Compound	Symmetry	System	Functional	Remark	Result
Ge	Fd3̄m, No. 227	1/6[112̄](111) slip, in the glide set, with 2×10²⁰ free holes per cm³	r²SCAN	not checked against measurements	unstable stacking fault energy γ_usf with relaxation only normal to the slip plane 1622 mJ/m²; fractional slip displacement at the energy maximum, relaxed only along the plane normal 0.5; ideal shear strength (atoms relaxed only normal to the slip plane) 22.44 GPa; generalised stacking fault energy at complete slip, with relaxation restricted to the normal direction 75.2 mJ/m²
SiC	F4̄3m, No. 216	1/6[112̄](111) slip, in the glide set, with 10×10²⁰ free electrons per cm³	LDA on r2SCAN geometries	not checked against measurements	unstable stacking fault energy γ_usf with relaxation only normal to the slip plane 3043 mJ/m²; generalised stacking fault energy at complete slip, with relaxation restricted to the normal direction 62.1 mJ/m²
InP	F4̄3m, No. 216	1/2[11̄0](111) slip, in the shuffle set	PBEsol on r2SCAN geometries	not checked against measurements	unstable stacking fault energy γ_usf with relaxation only normal to the slip plane 899 mJ/m²
NiSi2	Fm-3m	slip by 1/2[1-10] on (111), between atomic planes 1.52 Å apart, under 2% compressive biaxial strain in the plane	LDA on r2SCAN geometries	not checked against measurements	unstable stacking fault energy γ_usf with relaxation only normal to the slip plane 1026 mJ/m²
Si	P6₃/mmc, No. 194	1/3[1̄21̄0](101̄0) slip, between atomic planes 1.11 Å apart, between its closer planes	LDA on r2SCAN geometries	not checked against measurements	unstable stacking fault energy γ_usf with relaxation only normal to the slip plane 2205 mJ/m²
ZnS	F4̄3m, No. 216	1/2[11̄0](111) slip, in the glide set	HSE06 on r2SCAN geometries	not checked against measurements	unstable stacking fault energy γ_usf with in-plane relaxation also allowed 769 mJ/m²
BN	F-43m	slip by 1/2[1-10] on (111), in the shuffle set, with 2×10²⁰ free electrons per cm³	PBEsol on r2SCAN geometries	not checked against measurements	unstable stacking fault energy γ_usf with relaxation only normal to the slip plane 6996 mJ/m²